DFT results

AgInTe₂ (silver indium telluride) (space group R3m, #160) by PBE+D3 -> formation energy -0.2 eV per atom [observed: AgInTe2 (I-42d): formation enthalpy = -123 kJ/mol]
HfZrO4 (space group P-4m2) by r2SCAN (remark: doubtful: it includes the strain energy of another functional's geometry) -> formation energy -3.8 eV per atom
WSnS₂Te₂ (space group P-6m2, #187) by LDA (remark: doubtful: it includes the strain energy of another functional's geometry) -> formation energy -0.2 eV per atom
ZrSiO₄ (space group F-43m, #216) by PBE -> formation energy -3.0 eV per atom [observed: ZrSiO4 (zircon, I41/amd): formation enthalpy = -2033.4 kJ/mol (298 K)]
intermetallic Au₃In₂Sn (space group C2/m, #12) by PET-OMAD-S (machine-learned potential) -> formation energy -0.1 eV per atom
SnTiO4 (space group I41md) by PBE -> formation energy -2.3 eV per atom
OsSi (space group P63/mmc), started as wurtzite by LDA -> formation energy 0.5 eV per atom [observed: OsSi (P213): formation enthalpy = -65.2 kJ/mol (298 K)]
Ti₃SiC₄ (space group P-43m, #215) by PBE (remark: doubtful: it includes the strain energy of another functional's geometry) -> formation energy -0.1 eV per atom
PbGe₃ (lead germanide) (space group P3m1, #156) by rSCAN -> formation energy 0.2 eV per atom
HfVN₂ (hafnium vanadium nitride) (space group P-3m1, #164) by PET-OMat-S (machine-learned potential) -> formation energy -1.2 eV per atom
La₂TiVO₆ (lanthanum titanium vanadium oxide) (space group P4/mmm, #123) by PBE -> formation energy -3.0 eV per atom
In₄V₂O₇ (indium vanadium oxide) (space group P-3m1, #164) by r2SCAN -> formation energy -1.8 eV per atom
Sn2SSeTe2 (space group C2/m) by rSCAN (remark: doubtful: it includes the strain energy of another functional's geometry) -> formation energy -0.3 eV per atom
MnPtGa (space group F-43m) by PBE (remark: not the ground state) -> formation energy -0.4 eV per atom
Ga₃AlN₂P₂ (space group P3m1, #156) by r2SCAN (remark: doubtful: it includes the strain energy of another functional's geometry) -> formation energy -0.4 eV per atom
Ta₃VO₁₀ (tantalum vanadium oxide) (space group Amm2, #38) by r2SCAN+rVV10 -> formation energy -2.8 eV per atom